Q: What does HSE06 on r2SCAN geometries give for an In atom (bonded to 5 O; 3.33 Å from the defect) at an O vacancy holding one H (charge +1; as H on metal; the missing O was bonded to 2 In and 2 Zn; nearest metals In at 1.9 Å, Zn at 2.0 Å, Zn at 2.4 Å, In at 2.6 Å and Ga at 3.5 Å) in amorphous multicomponent oxide with In, Ga and Zn cations in a mole ratio of 5:1:3 (remark: such values missed their lab check, which had only other elements; a learned potential made the glass)?
A: The C_Q(¹¹⁵In) is -175 MHz.

Q: What does HSE06 on r2SCAN geometries give for oxygen on the arsenic site at the undissociated screw dislocation in gallium arsenide (GaAs) (F-43m, #216) (Burgers vector 1/2⟨110⟩, line along ⟨110⟩, core structure: glide set, reconstructed with a double period, one defect per 16.0 Å of line) (remark: the same calculation in r2SCAN missed its lab check in Si)?
A: The Eb to the dislocation (Eb > 0 attractive), EF − E_VBM = 0.17 eV is 1.54 eV and the Eb to the dislocation (Eb > 0 attractive), EF − E_VBM = 1.16 eV is 2.46 eV.

Task: estimate the r2SCAN result for Ga on Al's site next to interstitial H in α-Al2O3 (R-3c) (net spin 1 μB at charge -2 and 0 μB at charge -3, in a metastable form at charge -2) (remark: it has rearranged away from the named sites; the pair isn't bound at some charges; this method missed its lab check).
Answer: (-2/-3) thermodynamic transition level above the valence band edge 6.46 eV and (-2/-3) thermodynamic transition level below the conduction band edge 0.69 eV

Task: estimate the HISS result for a vacant Zn site complexed with a substitutional In impurity at the Zn site in zinc oxide (ZnO) (net spin moment: 2 μB for charge +1, 1 μB for charge 0) (remark: such barriers missed their lab check, and real ones can be far lower).
Answer: nonradiative electron capture barrier in the Marcus approximation, charge state +1 before capture 0.55 eV and nonradiative hole capture barrier in the Marcus approximation, charge state 0 before capture 0.00 eV

Q: What does r2SCAN on HSE06 geometries give for a substitutional Sc impurity at the Hf site complexed with a substitutional Al impurity at the Hf site in m-HfO2 (charge -1, spin 1/2, about C1 symmetry, nucleus: Hf with 7 O at 2.03 to 2.28 Å, 3.68 Å from the atom with the most spin) (remark: this charge is never the stable one; the isotropic part lacks core polarization)?
A: The Hf-177 isotropic HFCC is -4.88 MHz and the ¹⁷⁷Hf anisotropic hyperfine parameter b (A∥ = a + 2b) is 0.93 MHz.

Task: estimate the r2SCAN with semicore states result for a Zn atom (bonded to 4 O at 1.97 to 2.04 Å) in amorphous multicomponent oxide with In, Ga and Zn cations in a mole ratio of 3:2:1 (defect-free quenched configuration #8) (remark: such values missed their lab check; a learned potential made the glass).
Answer: ⁶⁷Zn quadrupole coupling C_Q (eQV_zz/h) -20.6 MHz

Q: What does HSE06 at r2SCAN's lattice give for the O self-interstitial complexed with a substitutional Si impurity at the In site in bixbyite In2O3 (charge -1, C1 symmetry, local vibrational mode: the 2nd highest of 6 found about its light atoms, mainly a stretch of O-Si) (remark: its lab check passed, but had no case like this; further local modes may be missing)?
A: The harmonic vibrational frequency is 919 cm⁻¹.

Q: What does r2SCAN+rVV10 give for the reaction GeH3(g) + H* → GeH4(g) (abstraction by a radical) at a surface Ge atom next to Ge on H-saturated Si(001)-(2×1) surface (2.36 nm² supercell) (remark: this method missed its lab check on barriers; no saddle was found)?
A: The forward activation energy Ea (from the initial state) is 0.00 eV and the overall barrier Eb (biggest climb from any state to a downstream state, up to and including desorption) is 0.21 eV.

Q: What does r2SCAN give for interstitially incorporated Cs in amorphous Si2N2O (charge state +1, averaged over the lowest-energy site in each cell) (remark: a learned potential made the glass; the guest binds to a flaw of the glass in some cells)?
A: The electrons lost by Cs according to Bader charge analysis is 0.86 e and the total spin moment M_tot is 0.0 Bohr magnetons.

Task: estimate the HSE06 result for S on O's site next to Sn on Si's site in α-quartz SiO2 (P3221) (in its lowest form at each charge) (remark: the supercell may bias an open shell's anisotropy; not checked against measurements).
Answer: variation in defect formation energy with Fermi level at the top of the valence band, charge state -1, isotropic volume change of -1.5% 156 meV, variation in defect formation energy with Fermi level at the top of the valence band, charge state -1, isotropic volume change of +1.5% -149 meV, ΔE_form (-2% biaxial strain, (001) plane, q = -1, EF at VBM) 375 meV, change in defect formation energy at -1% strain under uniaxial stress along [100] for charge state -1, most favorable orientation, Fermi level at the VBM 45 meV and change in defect formation energy at +1% strain under uniaxial stress along [100] for charge state -1, most favorable orientation, Fermi level at the VBM -128 meV

Q: What does LC-ωPBE-D3(BJ)/SMD//B3LYP-D4 give for the cleavage of the W–O bond by HF in water for the WO2(OH)-OWO2OH cluster model of WO3 (6 additional explicit water molecules, 1 M etchant, pathway in which the metal first binds the incoming group) (remark: this method missed its lab check; the metal has fewer neighbors than in many solids, so may react far more easily than its film; the metal may hold too few waters; ωB97M-V's barriers on metals are below measured ones; forms with a further bridge, which can be much lower, were left out)?
A: The Gibbs free energy barrier at 25 °C (largest rise from the reactants or any preceding minimum) is 61.7 kJ/mol and the log10 of the per-bond transition state theory rate in s⁻¹ at 25 °C in 1 M etchant is 2.0.

Q: What does RPBE//rev-vdW-DF2 give for ring opening of adsorbed cyclo[C(O)CCHCHCCCH2CH2] to CHCHCC(O)CH2CH2CC* on Ir(100) (remark: not checked against measurements)?
A: The energy of reaction with all species adsorbed separately is -0.67 eV.

Q: What does rev-vdW-DF2 give for the reaction Co(iPr-amd)2* → Co(CH3CH(CH2)NC(CH3)NCH(CH3)CH3)(iPr-amd)* + H* on Co/Si-terminated CoSi(100) precovered with 0.6 iPr-amd per nm² (1.56 nm² cell, iPr-amd: N,N'-diisopropylacetamidinate) (remark: this method missed its lab check on clean surfaces' barriers; an adsorbed state may be short-lived; the barrier may be far too high, as the path may not begin at the reactant's lowest pose)?
A: The activation barrier relative to the adsorbed reactant is 1.42 eV.

Task: estimate the B3LYP-D4/C-PCM result for the aqueous cleavage of the Si-O bond of SiF3-OSiH3 (a cluster model of SiO2) by HF (4 further explicit waters, etchant at 1 mol/L, associative path) (remark: this method missed its lab check).
Answer: ΔG at 25 °C from the lower to the upper of the two points defining the ωB97M-V barrier 26.6 kJ/mol

Q: What does HSE06-D3(BJ)//r2SCAN+rVV10 give for the etch step *GeBr + HBr(g) → *GeBr-Br + H (on 1 O) (HBr splitting its H-Br bond; once the site has reacted with 1 HBr) on bare rutile GeO2(110) (1.07 nm² cell) (remark: not checked against measurements; other bonds change too; sensitive to the slab's thickness)?
A: The energy of the product state with respect to the non-interacting reactants is -1.55 eV.

Q: What does ωB97X-D3(BJ) give for the product complex for the gas-phase abstraction reaction NbF5 + GeH3 → NbF4 + GeH3F (spin doublet)?
A: The length of the Nb–F bond that is cleaved in the reaction is 2.26 Å, the Mayer bond order (MBO) of the Nb–F bond cleaved during the reaction is 0.21, the d(Ge–F) for the bond formed by the reaction is 1.81 Å and the Ge-F MBO (bond formed on reaction) is 0.68.

Task: estimate the r2SCAN result for polar orthorhombic ZrO2 (space group Pca2_1) with 12.5% of the cations replaced by Sc and 6.25% by W (σ = 0, one Zr26Sc4W2O64 SQS supercell, coherent polarization reversal with polar/spacer layer exchange) (remark: the same calculation in r2SCAN+rVV10 missed its lab check; another path to the same state is lower; real films switch at far lower fields).
Answer: intrinsic coercive field from max. dE/dP along the path, forward switching 6.3 MV/cm and homogeneous-switching coercive field from the path's steepest slope, backward 8.5 MV/cm

Q: What does HSE06 ΔSCF on r2SCAN geometries give for an O atom (neighbours Ga at 1.85 Å (which has 4 O), Ga at 1.86 Å (4 O), Zn at 2.03 Å (4 O); 3.43 Å from the defect) at an O vacancy (charge 0; the missing O was bonded to 1 In, 1 Ga and 1 Zn; nearest metals In at 1.3 Å, Ga at 1.7 Å, Zn at 3.2 Å, In at 3.4 Å and Zn at 3.5 Å) in amorphous multicomponent oxide with In, Ga and Zn cations in a mole ratio of 1:2:1 (remark: not checked against measurements; a learned potential made the glass; includes a lasting rearrangement of the glass)?
A: The O 1s core-level shift (CLS) from the mean O binding energy in the pristine film is 0.19 eV.

Task: estimate the r2SCAN ΔSCF on HSE06 geometries result for a Hf atom (bonded to 5 O at 1.95 to 2.42 Å and 1 F at 2.17 Å; bonded to the added F; 0.7 Å into the amorphous HfO2 from the interface) at an O vacancy with added F (charge +1; 1.2 Å into the amorphous HfO2 from the interface) in a stack of amorphous HfO2 on amorphous SiO2 (remark: atoms' shifts narrowly missed their lab check; one small model of the interface; includes a wider rearrangement of the stack; the frozen core made Hf's shifts 21% too large in test molecules).
Answer: Hf 4f core-electron binding energy shift (ΔCEBE), zeroed at the interior average of the amorphous HfO2 film without the defect 0.53 eV

Q: What does r2SCAN give for P63mc 4H-SiC with 2.78% Tl occupancy of the Si sublattice (1.3×10²¹ cm⁻³) (neutral dopant superlattice, h site with 4 C nearest neighbors, lattice fixed at the undoped r2SCAN value, 3m site) (remark: not checked against measurements; another form is close in energy, and other methods may prefer it)?
A: The mean lattice strain Δa/a on cell relaxation is 0.551 %, the relative change in lattice parameter c on relaxing the cell is 0.689 %, the basal-plane strain upon cell relaxation is 0.482 %, the relative change in lattice parameter per unit dopant concentration is 4.10 Å³ and the computed band gap change due to dopant-induced lattice strain alone is -0.009 eV.

Q: What does PBEsol ΔSCF on r2SCAN+rVV10 geometries give for a Ni atom (bonded to 6 C, and to Si and Co of the surface) of intact adsorbed NiCp2 on Si-terminated bare CoSi2(111) surface (outermost trilayer Si-Co-Si) (θ = 0.91 nm⁻²) (remark: not checked against measurements; partly dissociated, with a bond stretched by over 18%; less sure for a transition metal in a compound)?
A: The EB(Ni 2p3/2) + Φ(adsorbate-free surface) − EB(Ni 2p3/2 of Ni bonded to 4 C in gas-phase Ni(CO)4) is -3.67 eV.

Q: What does HSE06 give for a substitutional Ti impurity at the Al site in aluminum nitride (AlN) (charge -1, spin 1, about C3v symmetry, nucleus: N with 3 Al at 1.84 Å and 1 Ti at 2.22 Å, 2.22 Å from the atom with the most spin)?
A: The isotropic hyperfine parameter A_iso of ¹⁴N is -2.57 MHz, the axial part b of the ¹⁴N hyperfine interaction (A∥ = a_iso + 2b) is -0.33 MHz, the ¹⁴N NQCC is -0.17 MHz, the η is 0.00, the ∫(ρ↑ − ρ↓) dV over the atom's Voronoi cell is 0.046 electrons and the PAW-sphere s spin population of the atom is -0.002 electrons.

Q: What does rev-vdW-DF2//r2SCAN+rVV10 give for the etch step *Mg + *OH + HF(g) → *Mg-F + H2O(g) (HF turning OH into H2O) on MgO(111) with a hydroxylated surface of 13.1 bridging OH/nm² (0.91 nm² surface cell) (remark: not checked against measurements)?
A: The adsorption energy ΔE_ads of the unreacted species (more negative = more strongly bound) is -0.85 eV, the E_rxn (non-interacting products minus non-interacting reactants) is -0.92 eV, the reaction energy before product desorption (relative to isolated reactants) is -1.49 eV and the desorption energy of the gas-phase product is 0.57 eV.

Q: What does PW6B95-D3(BJ)//ωB97X-D3(BJ) give for the protolytic ligand substitution of NbBr5(g) with (CH3)3CNH2(g) that produces Nb((CH3)3CNH)Br4(g) and releases HBr(g) (remark: the same calculation in ωB97M-V missed its lab check on activation energies)?
A: The activation enthalpy ΔH‡ at 298 K for the singlet pathway from isolated reactants is 33.8 kJ/mol.

Q: What does r2SCAN-D4//ωB97X-D3(BJ) give for the gas-phase dissociative ionization e⁻ + S(OH)(OtBu) → S(OH)⁺ + OtBu + 2 e⁻ (remark: not checked against measurements)?
A: The thermodynamic energy threshold E_thr at 0 K is 11.95 eV.

Q: What does DD-RSH-CAM give for a substitutional Co impurity at the Sc site in cubic Sc2O3 (8a site, CN = 6 (O), d_avg = 2.12 Å)?
A: The shortest Co–O bond length, q = +4 is 1.92 Å, the Co displacement from the ideal lattice site, charge state +4 is 0.22 Å, the shortest Co–O bond length, q = +3 is 1.91 Å, the Co displacement from the ideal lattice site, charge state +3 is 0.20 Å, the shortest Co–O bond length, q = +1 is 1.97 Å and the Co displacement from the ideal lattice site, charge state +1 is 0.11 Å.

Task: estimate the HSE06 result for a substitutional O impurity at the F site in fluorite CaF2 (net spin moment: 1 μB for charge 0, 0 μB for charge -1).
Answer: (0/-1) thermodynamic transition level above the valence band edge 4.20 eV and (0/-1) thermodynamic transition level below the conduction band edge 5.24 eV

Q: What does harmonic transition-state theory on r2SCAN+rVV10//rev-vdW-DF2 give for SiH3CH3(ads) → SiH2CH3(ads) + H(ads) on NbSi2(10-12) (Si termination, Si precoverage 13.7 nm⁻²) (surface cell area 1.53 nm²) (remark: the same calculation in rev-vdW-DF2 missed its lab check on clean surfaces' barriers; the layer has a lower arrangement that the search missed)?
A: The log10(kf/s⁻¹) at 200 °C is 5.6, the log10(kf/s⁻¹) at 300 °C is 6.6, the log10(kf/s⁻¹) at 400 °C is 7.4, the log10 of the reverse rate constant in s⁻¹ at 300 °C, per site at unit coverages is -1.4 and the log₁₀ of the surface reaction probability per collision from the gas phase at 300 °C is -5.1.

Task: estimate the r2SCAN result for AlSb (F-43m) with S on 3.12% of the Sb sites (5.4×10²⁰ cm⁻³) (periodic array of neutral dopants, at the undoped r2SCAN+rVV10 lattice, no spin-orbit coupling) (remark: not checked against measurements; its carriers are neither clearly free nor bound).
Answer: L-valley offset from the conduction band edge in the undoped material 0.229 eV and conduction valley offset ΔEΓ from the band edge (undoped host) 0.626 eV

Q: What does HSE06 on r2SCAN geometries give for an O atom (bonded to 2 In and 2 Zn; 2.67 Å from the defect) at interstitial H (charge -1; as H on metal; nearest metals Zn at 1.6 Å, In at 2.0 Å, Zn at 2.4 Å, Zn at 2.6 Å and Zn at 3.2 Å) in amorphous multicomponent oxide with In, Ga and Zn cations in a mole ratio of 5:1:6 (remark: such values missed their lab check; a learned potential made the glass; usually not the lowest form at this charge; includes a lasting rearrangement of the glass)?
A: The C_Q(¹⁷O) is 1.88 MHz.

Q: What does harmonic transition-state theory on r2SCAN+rVV10//rev-vdW-DF2 give for the step ScCl3* + H* -> ScCl2* + HCl* over Sc/Si-terminated ScSi(010), axes c < a < b (remark: the same calculation in rev-vdW-DF2 missed its lab check on barriers; freeing the products takes more than this barrier; the path's real top is probably higher; only an estimate, as no saddle converged; a reactant or product has no intact minimum)?
A: The log10 of the site-normalized forward rate constant in s⁻¹ at unit coverages, 200 °C is -19.6, the log10 of the site-normalized forward rate constant in s⁻¹ at unit coverages, 300 °C is -13.5 and the log10 of the site-normalized forward rate constant in s⁻¹ at unit coverages, 400 °C is -9.3.

Q: What does LAK ΔSCF on r2SCAN geometries give for an O atom (of a hydroxyl; neighbours Ga at 1.89 Å (which has 3 O), In at 2.22 Å (6 O); H at 0.983 Å; 0.98 Å from the defect) at an O vacancy holding two H (charge +2; as one H on metal and a hydroxyl; the missing O was bonded to 3 Ga; nearest metals Ga at 1.5 Å, Zn at 2.9 Å, Ga at 3.0 Å, Ga at 3.0 Å and Ga at 3.0 Å) in amorphous multicomponent oxide with In, Ga and Zn cations in a mole ratio of 1:4:1 (remark: a learned potential made the glass; includes a lasting rearrangement of the glass; without the cell's charged background, about 0.2 eV higher per unit of positive charge)?
A: The O 1s core-level shift (CLS) from the mean O binding energy in the pristine film is 1.03 eV.